First-principles data

| formula | symmetry | system | method | remark | result |
|---|---|---|---|---|---|
| Ag2TeCl6 | R-3 | sheet, 2 layers | rev-vdW-DF2 | - | harmonic average of the effective mass of holes over crystal directions 2.060 mₑ |
| TaW₂Mo | #216 | (110) face, d_slab = 9.0 Å | DFT (PBEsol) | - | specific surface energy 3.31 J m-2 |
| strontium selenate | #88 | (001) face, d_slab = 12.1 Å | optB86b-vdW | - | E_vac − E_VBM 7.34 eV |
| RhPt | #129 | (101) face, d_slab = 10.2 Å | DFT (PBEsol) | doubtful | average DOS within approximately ±0.2 eV of the Fermi level 1.710 states/eV per atom |
| NbW₂Rh₃Al₆ | #65 | - | DFT (PBEsol) | - | volume per atom 14.4 Å^3/atom |
| TiNb2Si6 | C222 | (001) surface, 13.1 Å film | hybrid DFT (HSE06) | doubtful: it includes the strain energy of another functional's geometry | specific surface energy 2.57 J m-2 |
| Ti₄Al | #15 | Sn on the Al site (Sn_Al), 1 out of 6 | PET-OMat-S (machine-learned potential) | - | energy of substitution -0.22 eV |
| IrPS3Se | C2/m | sheet, 2 layers | rev-vdW-DF2 | - | EA 4.37 eV |